Within HSE06 hybrid DFT, a defect pair of Ca at the Zr position and a vacancy on the O sublattice in monoclinic zirconium(IV) oxide (space group No. 14) (charge +1, spin 1/2, on the O site with 3 Zr at a mean 2.09 Å, about C1 symmetry, nucleus: O with 2 Zr at 1.98 to 2.08 Å and 1 Ca at 2.27 Å, 2.83 Å from the atom with the most spin) (remark: this charge is never the stable one) is found to have an isotropic ¹⁷O hyperfine coupling a of -5.84 MHz, an axial ¹⁷O hyperfine coupling b (A∥ = a + 2b) of -5.44 MHz, a quadrupole coupling eQVzz/h of ¹⁷O of 1.36 MHz, a field-gradient asymmetry η of 0.56, a net spin on the atom (in its Voronoi cell) of 0.030 electrons and a net s spin on the atom (in its PAW sphere) of 0.001 electrons.

Within PBEsol on HSE06 geometries, Os at the Hf position in monoclinic hafnium(IV) oxide (space group No. 14) (charge -3, spin 1/2, about C1 symmetry, nucleus: O with 1 Os at 2.08 Å and 3 Hf at 2.10 to 2.22 Å, 2.08 Å from the atom with the most spin) (remark: this charge is never the stable one) is found to have an isotropic ¹⁷O hyperfine coupling a of 0.39 MHz, an axial ¹⁷O hyperfine coupling b (A∥ = a + 2b) of -2.99 MHz, a quadrupole coupling eQVzz/h of ¹⁷O of -3.13 MHz and a net spin on the atom (in its Voronoi cell) of 0.017 electrons.

Within HSE06 hybrid DFT, a defect pair of Ga at the Al position and a vacancy on the O sublattice in theta-aluminum(III) oxide (charge +1, spin 1/2, on the Al site with 4 O at a mean 1.77 Å and the O site with 3 Al at a mean 1.83 Å, about Cs symmetry, nucleus: O with 3 Al at 1.75 to 1.89 Å, 3.12 Å from the atom with the most spin, mean of 2 alike) (remark: this charge is never the stable one) is found to have an isotropic ¹⁷O hyperfine coupling a of -9.38 MHz, an axial ¹⁷O hyperfine coupling b (A∥ = a + 2b) of -2.61 MHz, a quadrupole coupling eQVzz/h of ¹⁷O of 2.72 MHz, a field-gradient asymmetry η of 0.21, a net spin on the atom (in its Voronoi cell) of 0.024 electrons and a net s spin on the atom (in its PAW sphere) of 0.001 electrons.

Within PBEsol on HSE06 geometries, Cr at the Hf position in HfZrO4 (hafnium zirconate) (space group No. 7) (polar orthorhombic phase, Hf and Zr in alternate (001) planes, charge +1, spin 1/2, about C1 symmetry, nucleus: O with 1 Cr at 1.94 Å, 2 Zr at 2.17 to 2.30 Å and 1 Hf at 2.41 Å, 1.94 Å from the atom with the most spin) (remark: may be spin-contaminated) is found to have an isotropic ¹⁷O hyperfine coupling a of 1.92 MHz, an axial ¹⁷O hyperfine coupling b (A∥ = a + 2b) of -5.78 MHz, a quadrupole coupling eQVzz/h of ¹⁷O of -3.04 MHz and a net spin on the atom (in its Voronoi cell) of 0.011 electrons.